Simulation summary

Crystal; Symmetry; Functional; Remark; Polycrystalline shear wave velocity [km/s]; Debye temperature derived from elastic moduli [K]
triclinic Ba3Hf2S4Se4Sr; P1; PBEsol; -; 1.548; 164.9
hexagonal AgF2H; P63/mmc; PBEsol; doubtful: two programs disagree under PBEsol; 0.761; 107.9
orthorhombic AlAs2In3P2; Fmm2; r2SCAN; -; 2.730; 307.5
tetragonal CaIn2La4N2Sr; I4/mmm; PBEsol; -; 2.616; 291.9
Mg2CdZnSe4; Amm2; PBEsol; -; 1.981; 224.9
MnCo3Ni; Cm; PBEsol; doubtful; 3.669; 558.4
monoclinic CdHgSe3Zn; Cc; MACE-MPA-0 (machine-learned potential); -; 1.607; 176.7
tetragonal Au4InPbTi6; I4/mmm; MACE-MPA-0 (machine-learned potential); -; 1.941; 246.8
monoclinic Al2Na2OSe3; C2; HSE06; -; 2.196; 260.0
orthorhombic SSeZr3; Cmcm; rVV10; -; 2.825; 335.5
triclinic Br2ClGaRb; P-1; PBEsol; -; 0.978; 100.2
CdHg2ZnTe4; Amm2; LDA; -; 1.531; 161.2